Computed values

At the ωB97X-D3(BJ) level, gaseous SnH2(NHMe2) (name: (dimethylamine)dihydridotin) shows a tin–hydrogen distance (centre to ligand) of 1.775 Å, an interatomic distance d(Sn-N) of 2.341 Å, an angle subtended at Sn by two H atoms of 93 deg and an angle between the Sn–H and Sn–N bonds of 85 deg.